Computed values

Task: estimate the transition-state theory on optB88-vdW//r²SCAN+rVV10 (no better than guessing on published processes) result for the initial uptake of PH3 with no inhibitor on bare (100)-oriented Si substrate with p(2×2)-ordered buckled dimers vs. an a-SiO2 substrate with 4.1 surface OH groups/nm² (under 10 Pa of precursor) (remark: r2SCAN+rVV10 missed its lab check on sticking probabilities; first steps on ideal surfaces, not a film's selectivity; one patch of a glass that a learned potential made; the limits are for a further step that takes 1 s or no time; the slab has a lower form; this approach missed its lab check on selectivity; uptake on bare Si may be too low).
Answer: lower limit of log10 of the uptake rate on bare Si over that on SiO2 (400 °C) 15.3, lower limit of log10 of the uptake rate on bare Si over that on SiO2 (500 °C) 11.6, lower limit of log10 of the uptake rate on bare Si over that on SiO2 (600 °C) 8.8, upper limit of log10 of the uptake rate on bare Si over that on SiO2 (400 °C) 21.1, upper limit of log10 of the uptake rate on bare Si over that on SiO2 (500 °C) 18.8 and upper limit of log10 of the uptake rate on bare Si over that on SiO2 (600 °C) 17.0